Computed values

Calculations on RaPbF6 (R-3) with hybrid DFT (HSE06) yield a calculated band gap of 5.4 eV.

With r²SCAN+rVV10, we obtain for monoclinic RbTaOCl4 (C2) a density of 4.15 g/cm³, an energy above competing phases of 13 meV/atom and a cohesive energy of 4.66 eV/atom.

With r²SCAN, of the electrons alone, at long wavelengths, we obtain for NaGaO2 (Pna21) a refractive index of 1.703 and a birefringence of 0.023.

With r²SCAN+rVV10, we obtain for hexagonal ordered Ge0.5Si0.5 (P63mc) a density-of-states mass of the electrons of 1.97 mₑ, an electron mass in the lightest direction of 0.23 mₑ, an electron mass in the heaviest direction of 0.68 mₑ, an electrons' distance to the next band at their edge of 0.32 eV, a density-of-states mass of the holes of 0.65 mₑ and a hole mass in the lightest direction of 0.36 mₑ.

With r²SCAN+rVV10, we obtain for CaMg3Ni2H8 (C2/c) a net magnetic moment of 0.0 μB/atom.

Calculations on rhombohedral thorium monochloride (R-3m) with DFT (r2SCAN) yield a volume of 33 Å³/atom.

With PBEsol, harmonic, we obtain for tetragonal KCd4As3 (P4/mmm) (element: K) a lowest optical phonon at Γ (negative if imaginary) by PBEsol of 40 cm⁻¹, a highest phonon at Γ without the LO shift by PBEsol of 179 cm⁻¹, a lowest phonon among the waves that double the cell (negative if imaginary) by PBEsol of 8 cm⁻¹, a most imaginary phonon (negative, or 0 if there is none) by PBEsol of 0 cm⁻¹, a top of the phonon spectrum by PBEsol of 186 cm⁻¹ and a mean phonon frequency by PBEsol of 100 cm⁻¹.

Calculations on LiPa3S8 (Amm2) with HSE06 with spin-orbit coupling yield a calculated band gap of 1.7 eV.